Calculated properties

Task: estimate the PBEsol result for a neutral I interstitial in Cs2ThBr5I [I4mm] (36-atom cell, from the pure elements).
Answer: energy of formation 0.9 eV

Task: estimate the PBEsol result for V_Al^0 (next to 1 As and 3 P) in AlIn2P2As [Cm, No. 8] (36 atoms per supercell, pure elements as reference).
Answer: energy of formation 3.4 eV

Task: estimate the MACE-MPA-0 (machine-learned potential) result for Co_Al^0 (next to 6 Al, 3 Co and 3 Cu) in Al6Cu2CoIr [P3m1, No. 156] (40 atoms per supercell, pure elements as reference).
Answer: energy of formation 1.6 eV

Q: What does HSE06 give for Se_As^0 in Y6SiAs2Se3 [C2/m, No. 12] (36 atoms per supercell, pure elements as reference) (remark: doubtful: it includes the strain energy of another functional's geometry)?
A: The energy of formation is -0.3 eV.

Task: estimate the PBEsol result for V_S^0 (site 2 of 6) in Sn3Pb5S8 [Pmm2, No. 25] (32 atoms per supercell, pure elements as reference).
Answer: energy of formation 2.0 eV

Q: What does r2SCAN+SOC give for a neutral Ga-on-Au antisite (site 4 of 4) in MgAu8Ga2 [P-1] (33-atom cell, from the pure elements) (remark: doubtful: it includes the strain energy of another functional's geometry)?
A: The energy of formation is 0.2 eV.

Q: What does PBEsol give for V_O^0 (site 1 of 3) in Hf2BiNaO6 [Imm2, No. 44] (30 atoms per supercell, pure elements as reference)?
A: The energy of formation is 5.8 eV.

Q: What does PBEsol give for V_Ba^0 (site 1 of 2) in Ta2ZrBa3O9 [P4/mmm, No. 123] (30 atoms per supercell, pure elements as reference)?
A: The energy of formation is 2.4 eV.

Q: What does PET-OMAD-S (machine-learned potential) give for V_Ta^0 (11-fold site) in Ta10Ge5Si [F222, No. 22] (32 atoms per supercell, pure elements as reference)?
A: The energy of formation is 2.4 eV.

Q: What does PBEsol give for a neutral C vacancy (site 2 of 2) in Sc3TaNb2C6 [C2/m] (36-atom cell, from the pure elements)?
A: The energy of formation is 0.7 eV.

Task: estimate the LDA result for Ti_Ni^0 in Ni4Ti3Si4 [C2/m, No. 12] (33 atoms per supercell, pure elements as reference) (remark: doubtful: it includes the strain energy of another functional's geometry).
Answer: energy of formation 1.7 eV

Task: estimate the LDA result for V_Y^0 in Zn4YMg8 [C2/m, No. 12] (52 atoms per supercell, pure elements as reference) (remark: doubtful: it includes the strain energy of another functional's geometry).
Answer: energy of formation 2.5 eV

Task: estimate the r2SCAN+rVV10 result for a neutral Mg vacancy in MgCdSTe [I212121] (32-atom cell, from the pure elements).
Answer: energy of formation 4.6 eV

Q: What does PBEsol give for a neutral H interstitial in CaNi4Sb2 [P42/mnm] (28-atom cell, from the pure elements)?
A: The energy of formation is -0.3 eV.

Task: estimate the MACE-MPA-0 (machine-learned potential) result for a neutral Ir vacancy in IrCuO4 [I41md] (24-atom cell, from the pure elements).
Answer: energy of formation 6.0 eV

Task: estimate the rVV10 result for V_Te^0 (site 5 of 9) in Bi5SbTe9 [P3m1, No. 156] (45 atoms per supercell, pure elements as reference).
Answer: energy of formation 1.8 eV